Computed values

Task: estimate the r2SCAN result for hexagonal Pd3Fe (P63/mmc, no. 194).
Answer: ρλ along the worst axis 17.3 ×10⁻¹⁶ Ω m² and spin polarization of the current 67 %

Q: What does r2SCAN give for orthorhombic PtNiSr2 (Amm2, no. 38)?
A: The ρλ along the worst axis is 62.9 ×10⁻¹⁶ Ω m².

Q: What does r2SCAN give for tetragonal NiCoScB2 (I-4m2, no. 119)?
A: The ρλ along the worst axis is 13.0 ×10⁻¹⁶ Ω m².

Task: estimate the r2SCAN result for tetragonal Co5Mg2GeB2 (P4/mbm, no. 127).
Answer: ρλ along the worst axis 39.2 ×10⁻¹⁶ Ω m²

Task: estimate the r2SCAN result for monoclinic Ti4C2O (C2/m, no. 12).
Answer: ρλ along the worst axis 29.2 ×10⁻¹⁶ Ω m²

Task: estimate the r2SCAN result for tetragonal Pd12NiFe3 (P4/mmm, no. 123).
Answer: ρλ along the worst axis 14.6 ×10⁻¹⁶ Ω m² and spin polarization of the current 65 %

Task: estimate the r2SCAN+rVV10 result for monoclinic NpPaRb2Te4 (P2/m, no. 10).
Answer: ρλ along the worst axis 359 ×10⁻¹⁶ Ω m² and spin polarization of the current 100 %

Q: What does r2SCAN give for orthorhombic Ni10SrP6 (Cmce, no. 64)?
A: The ρλ along the worst axis is 37.2 ×10⁻¹⁶ Ω m².

Q: What does r2SCAN give for tetragonal Ni2ZrScSb2 (I-42d, no. 122)?
A: The ρλ along the worst axis is 20.6 ×10⁻¹⁶ Ω m².

Q: What does r2SCAN give for tetragonal PtNi2Ta2 (P4/mbm, no. 127)?
A: The ρλ along the worst axis is 26.4 ×10⁻¹⁶ Ω m².

Task: estimate the r2SCAN result for Y5AlSi5 (Cmcm).
Answer: ρλ along the worst axis 36.2 ×10⁻¹⁶ Ω m²

Task: estimate the r2SCAN result for rhombohedral Zn16PdZr2 (R3m, no. 160).
Answer: ρλ along the worst axis 21.3 ×10⁻¹⁶ Ω m²